{"formula": "ScCu2O4", "sg": "C2/c", "case": "Lu_Sc center, on 1 of 4 sublattice sites", "xc": "HSE06", "energy of substitution [eV]": -0.34}
{"formula": "TiMo2SiC4", "sg": "P3m1", "xc": "r2SCAN", "volume [A^3/atom]": 12.3}
{"formula": "(100)-oriented GaI2 surface", "sg": "C2", "case": "film thickness 12.4 Å", "xc": "rMS-RPBEl", "electron affinity [eV]": 3.66}
{"formula": "CaHf11Al4N4", "sg": "Cm", "xc": "r2SCAN", "cell length a [Å]": 6.643, "lattice parameter b [Å]": 17.99, "c-axis lattice parameter [Å]": 5.923}
{"formula": "GeS2", "sg": "I-42d", "case": "Au_Ge center, on 1 of 10 sublattice sites", "xc": "optB86b-vdW", "remark": "doubtful: it includes the strain energy of another functional's geometry", "energy of substitution [eV]": 3.11}
{"formula": "AgCuNiSn", "sg": "R-3m", "xc": "PBEsol", "density of electronic states g(E) within roughly 0.2 eV on either side of the Fermi level [states/eV per atom]": 0.421, "Hill-averaged shear modulus G_H [GPa]": 27.84, "Hill Young's modulus E_H [GPa]": 78.31, "elastic constant C11 [GPa]": 210.3, "elastic constant C12 [GPa]": 115.2, "elastic constant C13 [GPa]": 93.00}
{"formula": "TaCrGaC", "sg": "P-6m2", "case": "W substituting for Ta, 1 in 8", "xc": "r2SCAN", "energy of substitution [eV]": 1.05}
{"formula": "Cu4Ge2Se5S", "sg": "P1", "xc": "r2SCAN+D3(BJ)-ATM", "enthalpy of mixing ΔH_mix from the Cc end members Cu2GeSe3 and Cu2GeS3 [meV per atom]": 11.20}
{"formula": "TaNb5Mo6", "sg": "Immm", "xc": "r2SCAN", "volume [A^3/atom]": 16.7}
{"formula": "CoTeBr", "sg": "C2/m", "case": "Co_i⁰ center, 36-atom supercell", "xc": "LDA+U", "net magnetic moment of the simulation cell (spin only) [μ_B]": 19, "largest atomic spin magnetic moment [μ_B]": 2.058}
{"formula": "RbLiBr2", "sg": "Immm", "case": "(100) surface, 10.7 Å film", "xc": "vdW-DF3-opt2", "electron affinity [eV]": 2.36}
{"formula": "SnGeO3", "sg": "Cmcm", "xc": "LDA", "remark": "doubtful: it includes the strain energy of another functional's geometry", "heat of formation [eV/atom]": -1.67}
{"formula": "SrCaO2", "sg": "I41/amd", "xc": "HSE06", "calculated band gap E_g [eV]": 5.00}
{"formula": "Ti2CrMoC4", "sg": "P-1", "case": "V_Ti⁰ center, 32-atom supercell", "xc": "PBEsol", "remark": "doubtful: the cells may be in different spin or electronic states, so their differences needn't come from the stated change", "density of electronic states g(E) within roughly 0.4 eV on either side of the Fermi level [states/eV per atom]": 0.428}
{"formula": "TiZnGa", "sg": "P63/mmc", "xc": "r2SCAN", "density of electronic states g(E) within roughly 0.4 eV on either side of the Fermi level [states/eV per atom]": 0.418}
{"formula": "BaFe2H6", "case": "slab cut parallel to the (10-11) plane, film thickness ~9 Å, plane indexed on the ordered lattice", "xc": "HSE06", "calculated band gap E_g [eV]": 0.00}